| formula | space group | system | theory | remark | result |
|---|---|---|---|---|---|
| MgCu₂SiSSe₃ | Cm, #8 | Cl-on-S substitution (Cl_S), 1/4 substitution | DFT (PBEsol) | - | calculated gap between filled and empty levels 0.118 eV |
| alpha-CuI₂O₆ | - | N-on-O substitution (N_O) (site 3 of 6), 1/24 substitution | r2SCAN+rVV10 | - | net spin moment of the cell 5 μB; largest spin moment on one atom 0.791 μB |
| C14 Be₂W | P6₃/mmc, #194 | neutral Be vacancy (V_Be) (site 1 of 2), 36-atom supercell | DFT (r2SCAN) | - | mean outward shift of the defect site's first shell of neighbours 0.000 Å; largest shift of a host atom 0.012 Å |
| ScNiAl₂ | - | (001)-oriented slab, ~13 Å thick, outermost Al replaced by Ga | HISS | - | work function 4.27 eV |
| ilmenite-type MgGeO3 | R-3 | Ru substituting for Ge, 12.5% Ru | DFT (r2SCAN) | - | net spin moment of the cell 2 μB; largest spin moment on one atom 1.566 μB |
| BaPbAlBiO₆ | F-43m, #216 | - | DFT (PBEsol) | doubtful: the cell and its end members may not have kept one structure | energy of mixing from Ba2AlBiO6 and Pb2AlBiO6 in the Fm-3m structure -1.149 meV/atom |
| Cs6AlSb3 | P21/m | (010) surface, 6.4 Å film | HSE12s | - | calculated smallest direct gap 0.572 eV |
| ScRu₂RhGa₄ | R-3m, #166 | Ge-on-Ga substitution (Ge_Ga) (next to 6 Ga, 3 Rh, 4 Ru and 1 Sc), 1/16 substitution | r2SCAN+D3(BJ)-ATM | - | density of states within about 0.4 eV of the Fermi level 0.297 states/eV per atom |
| LaCuO₃ (100) surface | P2₁/c, #14 | 12.8 Å slab | hybrid DFT (HSE06) | - | calculated smallest direct gap 2.831 eV |
| BaCF | C2/m | (010) surface, 10.8 Å film | hybrid DFT (HSE06) | - | calculated smallest direct gap 4.118 eV |
| Ge2N2O | Cm | Ir substituting for Ge, 1 in 12 | BLYP | - | calculated gap between filled and empty levels 0.431 eV |
| HfSTe | - | sheet | DFT (PBEsol) | - | calculated gap between filled and empty levels 0.000 eV |